Simulation summary

formula	symmetry	system	method	result
ordered In0.25Ga0.75S	P63/mmc	-	r²SCAN+rVV10	LTC in the direction of easiest heat flow at 300 K from the phonon Boltzmann equation at the r2SCAN level 14.69 W/mK
Sc2SbTe	P4/mmm	-	r²SCAN+rVV10	density ρ 5.61 g/cm^3; energy above the convex hull of competing phases 40 meV atom⁻¹; atomization energy per atom 4.68 eV per atom; DOS at EF 0.47 per eV per atom
AlMo3O8	P-1	wavelength: 555, thickness: 200	r2SCAN	reflectance at 555 nm 19 %; −ε1/ε2 at 555 nm 0.00; CIELAB lightness 51; a* value 0.00; b* -9; CIE 1976 a,b chroma 9
InSi2P	P21	-	r²SCAN, of the electrons alone, at long wavelengths	n_max − n_min 0.059; refractive index 3.502